transition-state theory on PBE0-D3(BJ)//ωB97M-V predicts that the gas-phase reaction Ir(iPr-amd)(chd) + NH3 → Ir(NH2)(chd) + HiPr-amd (chd: 1,3-cyclohexadiene, iPr-amd: N,N'-diisopropylacetamidinato) (remark: not checked against measurements; the saddle lies below the separated products; the barrier from the reactants' complex may be much higher) has a log10 of the rate per molecule in s⁻¹ under 100 Pa of the co-reactant (200 °C) of -1.3, a log10 of the rate per molecule in s⁻¹ under 100 Pa of the co-reactant (300 °C) of -0.7 and a log10 of the rate per molecule in s⁻¹ under 100 Pa of the co-reactant (400 °C) of -0.3.